Computed values

[Boltzmann equation in the hybrid HSE06] monoclinic LaB3O6 [C2/c], temperature: 300: mean phonon thermal conductivity at 300 K from Boltzmann transport with the HSE06 hybrid functional = 4.87 W/(m K), min. principal κL (300 K, BTE, HSE06) = 2.71 W/(m K), ratio of largest to smallest principal lattice thermal conductivity at 300 K from the phonon Boltzmann equation at the HSE06 level = 3.37, average phonon broadening relative to mode frequency at 300 K from the BTE with the HSE06 hybrid functional = 1.84 %, coherence fraction κC/κL at 300 K (HSE06, BTE) = 9.03 %
[Boltzmann equation in the hybrid HSE06] orthorhombic GeSiO4 [Cmmm], temperature: 300: mean phonon thermal conductivity at 300 K from Boltzmann transport with the HSE06 hybrid functional = 54.56 W/(m K), smallest eigenvalue of the HSE06 κl tensor at 300 K = 42.8 W/(m K), ratio of largest to smallest principal lattice thermal conductivity at 300 K from the phonon Boltzmann equation at the HSE06 level = 1.64, average phonon broadening relative to mode frequency at 300 K from the BTE with the HSE06 hybrid functional = 0.69 %, coherence fraction κC/κL at 300 K (HSE06, BTE) = 0.62 %
[Boltzmann equation in the hybrid HSE06] sapphire (Al2O3), temperature: 300, grain: 20: mean phonon thermal conductivity at 300 K from Boltzmann transport with the HSE06 hybrid functional = 36.26 W/(m K), min. principal κL (300 K, BTE, HSE06) = 35.09 W/(m K), ratio of largest to smallest principal lattice thermal conductivity at 300 K from the phonon Boltzmann equation at the HSE06 level = 1.10, average phonon broadening relative to mode frequency at 300 K from the BTE with the HSE06 hybrid functional = 0.73 %, coherence fraction κC/κL at 300 K (HSE06, BTE) = 1.70 %, HSE06 mean lattice thermal conductivity κ_lat at 300 K including boundary scattering in 20 nm grains = 12.7 W/(m K) [experimental value: thermal conductivity = 36 W/(m K) (corundum (sapphire), 298 K)]
[Boltzmann equation in the hybrid HSE06] orthorhombic NaCuO2 [Pnnm], temperature: 300: mean phonon thermal conductivity at 300 K from Boltzmann transport with the HSE06 hybrid functional = 13.67 W/(m K), min. principal κL (300 K, BTE, HSE06) = 3.18 W/(m K), ratio of largest to smallest principal lattice thermal conductivity at 300 K from the phonon Boltzmann equation at the HSE06 level = 10.36, average phonon broadening relative to mode frequency at 300 K from the BTE with the HSE06 hybrid functional = 2.68 %, coherence fraction κC/κL at 300 K (HSE06, BTE) = 2.08 %
[Boltzmann equation in the hybrid HSE06] GaHf2SbO8 [Immm], temperature: 300: mean phonon thermal conductivity at 300 K from Boltzmann transport with the HSE06 hybrid functional = 17.38 W/(m K), smallest eigenvalue of the HSE06 κl tensor at 300 K = 15.0 W/(m K), ratio of largest to smallest principal lattice thermal conductivity at 300 K from the phonon Boltzmann equation at the HSE06 level = 1.31, average phonon broadening relative to mode frequency at 300 K from the BTE with the HSE06 hybrid functional = 1.61 %, coherence fraction κC/κL at 300 K (HSE06, BTE) = 2.40 %
[Boltzmann equation in the hybrid HSE06] AgInMo2O8 [P2/c], temperature: 300: mean phonon thermal conductivity at 300 K from Boltzmann transport with the HSE06 hybrid functional = 1.48 W/(m K), min. principal κL (300 K, BTE, HSE06) = 0.95 W/(m K), ratio of largest to smallest principal lattice thermal conductivity at 300 K from the phonon Boltzmann equation at the HSE06 level = 2.48, average phonon broadening relative to mode frequency at 300 K from the BTE with the HSE06 hybrid functional = 3.30 %, coherence fraction κC/κL at 300 K (HSE06, BTE) = 25.93 %
[Boltzmann equation in the hybrid HSE06] triclinic Bi5V3O15 [P1], temperature: 300: mean phonon thermal conductivity at 300 K from Boltzmann transport with the HSE06 hybrid functional = 1.11 W/(m K), min. principal κL (300 K, BTE, HSE06) = 0.74 W/(m K), ratio of largest to smallest principal lattice thermal conductivity at 300 K from the phonon Boltzmann equation at the HSE06 level = 2.14, mean fractional phonon linewidth ⟨Γ/ω⟩ at T = 300 K from HSE06 = 3.9 %, relative coherence contribution to the lattice thermal conductivity at 300 K (HSE06) = 33 %
[Boltzmann equation in the hybrid HSE06] tetragonal Ti2Nb3Co4CuGe5 [I-4m2], temperature: 300: mean phonon thermal conductivity at 300 K from Boltzmann transport with the HSE06 hybrid functional = 19.29 W/(m K), min. principal κL (300 K, BTE, HSE06) = 12.52 W/(m K), ratio of largest to smallest principal lattice thermal conductivity at 300 K from the phonon Boltzmann equation at the HSE06 level = 1.81, average phonon broadening relative to mode frequency at 300 K from the BTE with the HSE06 hybrid functional = 0.37 %, coherence fraction κC/κL at 300 K (HSE06, BTE) = 1.59 %